When AlZn2AgS4 in #121 is calculated with r²SCAN, the dν/dP of the highest-wavenumber mode is 8.1 cm-1/GPa, the Grueneisen coefficient of the highest-lying vibrational mode is 1.37, the lowest mode gamma of vibrations at 50 cm-1 or higher is -1.4 and the K is 76 GPa. We ran r²SCAN on WTi7N8 in #225 (remark: In frozen waves, with the same functional and other k-points, the mode nearest to the one at 18i cm⁻¹ lies at 48i, so that frequency is doubtful) and found that its dν/dP of the highest-wavenumber mode is 3.5 cm-1/GPa, its Grueneisen coefficient of the highest-lying vibrational mode is 1.77, its lowest mode gamma of vibrations at 50 cm-1 or higher is 1.33 and its K is 307 GPa. When pseudolyonsite (copper(II) orthovanadate) is calculated with r²SCAN, the dν/dP of the highest-wavenumber mode is -1.3 cm-1/GPa, the Grueneisen coefficient of the highest-lying vibrational mode is -0.08, the lowest mode gamma of vibrations at 50 cm-1 or higher is -0.3 and the K is 58 GPa. Experiment gives Cu3V2O8 (phase not stated) a bulk modulus of 52 GPa. When InAl3P4 in P-43m is calculated with r²SCAN, the dν/dP of the highest-wavenumber mode is 7.0 cm-1/GPa, the Grueneisen coefficient of the highest-lying vibrational mode is 1.39, the lowest mode gamma of vibrations at 50 cm-1 or higher is -1.2 and the K is 85 GPa. We ran r²SCAN on Sn5Ir6B2 in #189 and found that its dν/dP of the highest-wavenumber mode is 4.5 cm-1/GPa, its Grueneisen coefficient of the highest-lying vibrational mode is 1.29, its lowest mode gamma of vibrations at 50 cm-1 or higher is 1.0 and its K is 191 GPa. We ran r²SCAN+U on BiCrTeO6 in P-31c and found that its dν/dP of the highest-wavenumber mode is 4.7 cm-1/GPa, its Grueneisen coefficient of the highest-lying vibrational mode is 0.97, its lowest mode gamma of vibrations at 50 cm-1 or higher is -0.78 and its K is 147 GPa. When Ni2MgP in #62 is calculated with r²SCAN, the dν/dP of the highest-wavenumber mode is 4.7 cm-1/GPa, the Grueneisen coefficient of the highest-lying vibrational mode is 1.71, the lowest mode gamma of vibrations at 50 cm-1 or higher is 1.1 and the K is 146 GPa. We ran r²SCAN on anti-ThCr2Si2-type BiGd2O2 and found that its dν/dP of the highest-wavenumber mode is 6.3 cm-1/GPa, its Grueneisen coefficient of the highest-lying vibrational mode is 0.88, its lowest mode gamma of vibrations at 50 cm-1 or higher is 0.7 and its K is 71 GPa. We ran r²SCAN on La3NS3 in #62 and found that its dν/dP of the highest-wavenumber mode is -4.6 cm-1/GPa, its Grueneisen coefficient of the highest-lying vibrational mode is -0.46 and its K is 50 GPa. When Fe3Ge in Pm-3m is calculated with r²SCAN, the dν/dP of the highest-wavenumber mode is 3.3 cm-1/GPa, the Grueneisen coefficient of the highest-lying vibrational mode is 1.81, the lowest mode gamma of vibrations at 50 cm-1 or higher is 1.66 and the K is 164 GPa. We ran r²SCAN on matlockite (lead chlorofluoride) and found that its dν/dP of the highest-wavenumber mode is 4.6 cm-1/GPa, its Grueneisen coefficient of the highest-lying vibrational mode is 0.85, its lowest mode gamma of vibrations at 50 cm-1 or higher is 0.85 and its K is 54 GPa. When tin disulfide (SnS2) in #227 is calculated with r²SCAN, the dν/dP of the highest-wavenumber mode is 4.2 cm-1/GPa, the Grueneisen coefficient of the highest-lying vibrational mode is 0.58, the lowest mode gamma of vibrations at 50 cm-1 or higher is -0.4 and the K is 45 GPa. As measured, SnS2 (P-3m1) has a bulk modulus of 27.9 GPa. When BaSeF in #12 is calculated with r²SCAN+rVV10, the dν/dP of the highest-wavenumber mode is 3.6 cm-1/GPa, the Grueneisen coefficient of the highest-lying vibrational mode is 0.58, the lowest mode gamma of vibrations at 50 cm-1 or higher is 0.2 and the K is 46 GPa. We ran r²SCAN on Ga16Ru7Sc6 in #225 and found that its dν/dP of the highest-wavenumber mode is 3.3 cm-1/GPa, its Grueneisen coefficient of the highest-lying vibrational mode is 1.60, its lowest mode gamma of vibrations at 50 cm-1 or higher is 1.0 and its K is 133 GPa. We ran r²SCAN on NbNiP in Pnma and found that its dν/dP of the highest-wavenumber mode is 2.7 cm-1/GPa, its Grueneisen coefficient of the highest-lying vibrational mode is 1.54, its lowest mode gamma of vibrations at 50 cm-1 or higher is 1.3 and its K is 233 GPa. We ran r²SCAN+rVV10 on ordered Cd0.75Zn0.25Se in #215 and found that its dν/dP of the highest-wavenumber mode is 7.6 cm-1/GPa, its Grueneisen coefficient of the highest-lying vibrational mode is 2.22, its lowest mode gamma of vibrations at 50 cm-1 or higher is -2.5 and its K is 57 GPa. When GaMgAgSe3 in #8 is calculated with r²SCAN+rVV10, the dν/dP of the highest-wavenumber mode is 9.2 cm-1/GPa, the Grueneisen coefficient of the highest-lying vibrational mode is 1.65, the lowest mode gamma of vibrations at 50 cm-1 or higher is -1.5 and the K is 56 GPa. When CoTiO3 in R-3 is calculated with r²SCAN+U, the dν/dP of the highest-wavenumber mode is 3.5 cm-1/GPa, the Grueneisen coefficient of the highest-lying vibrational mode is 0.97, the lowest mode gamma of vibrations at 50 cm-1 or higher is 0.79 and the K is 191 GPa. We ran r²SCAN+U on MnNiP2O7 in #5 and found that its dν/dP of the highest-wavenumber mode is 5.3 cm-1/GPa, its Grueneisen coefficient of the highest-lying vibrational mode is 0.65, its lowest mode gamma of vibrations at 50 cm-1 or higher is -0.8 and its K is 135 GPa. We ran r²SCAN on MnCo4Al5 in P4/mmm and found that its dν/dP of the highest-wavenumber mode is 2.4 cm-1/GPa, its Grueneisen coefficient of the highest-lying vibrational mode is 0.86, its lowest mode gamma of vibrations at 50 cm-1 or higher is 0.86 and its K is 148 GPa. When Sm3Li4Ge4 in #71 is calculated with r²SCAN, the dν/dP of the highest-wavenumber mode is 8.0 cm-1/GPa, the Grueneisen coefficient of the highest-lying vibrational mode is 1.10, the lowest mode gamma of vibrations at 50 cm-1 or higher is 1.0 and the K is 63 GPa. We ran r²SCAN+U on kröhnkite-type Na2Mn(SO4)2·2H2O and found that its dν/dP of the highest-wavenumber mode is -23.4 cm-1/GPa, its Grueneisen coefficient of the highest-lying vibrational mode is -0.31, its lowest mode gamma of vibrations at 50 cm-1 or higher is -0.37 and its K is 44 GPa. When Cu3GeO10P2 in #11 is calculated with r²SCAN, the dν/dP of the highest-wavenumber mode is 3.3 cm-1/GPa, the Grueneisen coefficient of the highest-lying vibrational mode is 0.25 and the K is 86 GPa. We ran r²SCAN on YLa3O6 in #148 and found that its dν/dP of the highest-wavenumber mode is 5.4 cm-1/GPa, its Grueneisen coefficient of the highest-lying vibrational mode is 1.21, its lowest mode gamma of vibrations at 50 cm-1 or higher is -0.7 and its K is 125 GPa. When ZnCu2Sr2O2S2 in #139 is calculated with r²SCAN, the dν/dP of the highest-wavenumber mode is 8.9 cm-1/GPa, the Grueneisen coefficient of the highest-lying vibrational mode is 1.36, the lowest mode gamma of vibrations at 50 cm-1 or higher is 0.77 and the K is 84 GPa. When Al2CuYb in #166 is calculated with r²SCAN, the dν/dP of the highest-wavenumber mode is 8.8 cm-1/GPa, the Grueneisen coefficient of the highest-lying vibrational mode is 1.75, the lowest mode gamma of vibrations at 50 cm-1 or higher is 0.65 and the K is 84 GPa. We ran r²SCAN on In6TeO12 in #148 and found that its dν/dP of the highest-wavenumber mode is 5.5 cm-1/GPa, its Grueneisen coefficient of the highest-lying vibrational mode is 1.30, its lowest mode gamma of vibrations at 50 cm-1 or higher is 0.89 and its K is 171 GPa. We ran r²SCAN on c-Zr3N4 in I-43d and found that its dν/dP of the highest-wavenumber mode is 1.8 cm-1/GPa, its Grueneisen coefficient of the highest-lying vibrational mode is 0.53 and its K is 194 GPa. In the lab, it shows a bulk modulus of 219 GPa (cubic (c-Zr3N4)). When β-gallium(III) oxide in #12 is calculated with r²SCAN, the dν/dP of the highest-wavenumber mode is 4.9 cm-1/GPa, the Grueneisen coefficient of the highest-lying vibrational mode is 1.17, the lowest mode gamma of vibrations at 50 cm-1 or higher is -1.15 and the K is 181 GPa. As measured, it has a bulk modulus of 185 GPa (β, Voigt average from measured single-crystal stiffnesses). We ran r²SCAN on Ca2Ir2O7 in Fd-3m and found that its dν/dP of the highest-wavenumber mode is 7.0 cm-1/GPa, its Grueneisen coefficient of the highest-lying vibrational mode is 1.81, its lowest mode gamma of vibrations at 50 cm-1 or higher is -0.2 and its K is 178 GPa. We ran r²SCAN on IrZnBa3O6 in #15 (remark: In frozen waves, with the same functional and other k-points, the mode nearest to the one at 584 cm⁻¹ lies at 546, so that frequency is doubtful) and found that its dν/dP of the highest-wavenumber mode is 5.3 cm-1/GPa, its Grueneisen coefficient of the highest-lying vibrational mode is 0.82, its lowest mode gamma of vibrations at 50 cm-1 or higher is -5.2 and its K is 95 GPa. We ran r²SCAN on Y3Ni4B4C3 in I4/mmm and found that its dν/dP of the highest-wavenumber mode is 6.4 cm-1/GPa, its Grueneisen coefficient of the highest-lying vibrational mode is 0.90, its lowest mode gamma of vibrations at 50 cm-1 or higher is 0.6 and its K is 179 GPa.